First-principles data

Q: What does r²SCAN give for MnBi2 (I4/mcm, No. 140)?
A: The calculated band-gap energy is 0.00 eV.

Task: estimate the r²SCAN result for LaYCoN3 (Imm2, No. 44).
Answer: calculated band-gap energy 0.00 eV

Task: estimate the r²SCAN+rVV10 result for MnSnO2(OH)2 (Fdd2, No. 43).
Answer: calculated band-gap energy 0.60 eV

Task: estimate the DD-r²SCANH with spin-orbit coupling result for Fr2GeH6 (Fm-3m, No. 225).
Answer: calculated band-gap energy 3.58 eV

Q: What does DD-r²SCANH with spin-orbit coupling give for antifluorite Na2Se?
A: The calculated band-gap energy is 4.03 eV.

Task: estimate the r²SCAN result for Mo4SbAs3 (Pm).
Answer: calculated band-gap energy 0.00 eV

Q: What does DD-r²SCANH give for B2O3 (P61, No. 169)?
A: The calculated band-gap energy is 11.70 eV.
When B2O3 (phase not stated) is measured, the band gap is 9.0 eV.

Q: What does r²SCAN+rVV10 give for CsH (I41/amd, No. 141) (spin-restricted)?
A: The calculated band-gap energy is 2.54 eV.
Experimentally, CsH (Fm-3m) has a band gap of 4.4 eV (at zero pressure).

Task: estimate the HSE06 result for CsSeF7 (R3, No. 146).
Answer: calculated band-gap energy 1.64 eV

Q: What does r²SCAN+U give for Li3Co5O10 (C2/c, No. 15)?
A: The calculated band-gap energy is 1.27 eV.

Q: What does HSE06 give for KAg3ZnS3 (P-6c2)?
A: The calculated band-gap energy is 1.72 eV.

Task: estimate the HSE06 result for AgAsH4S4 (C2, No. 5).
Answer: calculated band-gap energy 2.46 eV